Simulation summary

## Ge3C [P-4m2]
r2SCAN results
remark: doubtful
average DOS within approximately ±0.2 eV of the Fermi level: 0.055 states/eV per atom

## Au3AsS3 [R3m]
rSCAN results
remark: doubtful: it includes the strain energy of another functional's geometry
heat of formation: 0.27 eV/atom

## ZrSi2O6 [C222], +1% uniaxial strain along [100]
PBE results
volume per atom: 17.5 Å^3/atom

## ZrGe3O8 [P2/m], at the lattice parameters of ZrTi3O8
PBEsol results
average nearest-neighbour interatomic distance: 1.963 Å
mean distance between the germanium site and the 6 closest atoms: 1.957 Å

## CsCl-type AuLi [Pm-3m]
r2SCAN results
remark: doubtful
Fermi-surface average of v_F: 9.611 10⁵ m/s

## ordered KCl0.5Br0.5 [R-3m], +1.5% (0001) biaxial strain
PET-OMat-S (machine-learned potential) results
volume per atom: 35.6 Å^3/atom

## Hf3ZrO8 [Pmm2], +1.2% biaxial strain in the (100) plane
MACE-MPA-0 (machine-learned potential) results
volume per atom: 11.6 Å^3/atom

## Co3NiCu2 [Cm], +2% uniaxial strain along [010]
PBE results
a-axis lattice constant: 13.16 Å
b: 2.554 Å
c-axis length: 4.308 Å
calculated density: 8.850 g/cm^3
average nearest-neighbour interatomic distance: 2.448 Å
distance from cobalt to the closest atom in its first coordination shell: 2.401 Å

## MgS [P6_3mc]
r2SCAN results
electron effective mass m*: 0.28 m₀

## Cs2CdPbH6 [Fm-3m]
PET-MAD-S 1.6 (machine-learned potential) results
remark: without LO-TO splitting
ω_max(Γ): 940 1/cm

## ordered Al2S1.5Se1.5 [P2/m], [100] axis strained by +1.5%, remaining dimensions unchanged
PBE+D3(BJ) results
remark: doubtful
hole effective mass (harmonic mean over directions): 0.577 m₀

## ordered CoGe0.25Si0.75 [Pm]
PET-OMat-S (machine-learned potential) results
VRH shear modulus G: 84.90 GPa
Hill Young's modulus E_H: 219.3 GPa